Simulation summary

We ran GGA-PBEsol on Y2ScAlN4 (Cm, No. 8) and found that its enthalpy of formation is -1.55 eV/atom.
When Cs3Mg3Br7Cl2 (C2/m, No. 12) is calculated with revTPSS (remark: doubtful: it includes the strain energy of another functional's geometry), the enthalpy of formation is -1.85 eV/atom.